Computed values

[DFT-r2SCAN] InAl2Ga2PAs4 in Cm: formation enthalpy = -0.5 eV atom⁻¹
[RPA@r2SCAN] Pt-Cu-In compound Pt2CuIn in I4/mmm: formation enthalpy = -0.5 eV atom⁻¹